With strained cells' stresses (r2SCAN+rVV10), we obtain for rhombohedral Pt4Ge3Sb2Te3 [R3, No. 146] (temperature: 300, bands: hse06, carriers: holes, doping: 19) a longitudinal (P-wave) modulus fed into AMSET of 223 GPa.
Calculations on orthorhombic Hg2MgS3 [Imm2, No. 44] with strained cells' stresses (r2SCAN+rVV10) yield a longitudinal (P-wave) modulus fed into AMSET of 82 GPa.